First-principles data

Crystal & Symmetry & Case & Functional & Result \\
\hline
Pt$_{2}$MoS$_{5}$Te & No. 8 & - & MS-B86bl & hole effective mass (harmonic mean over directions) 0.909 m_e \\
Rh$_{4}$YCe$_{3}$P$_{4}$ & No. 5 & - & HISS & calculated energy gap 0.0 eV \\
Sc$_{2}$BaAs$_{2}$ & No. 139 & (100) face, d$_{slab}$ = 6.6 Å & PBEsol & surface energy γ 1.1 J m-2 \\
NbSiBi & No. 129 & - & PBEsol & calculated energy gap 0.0 eV \\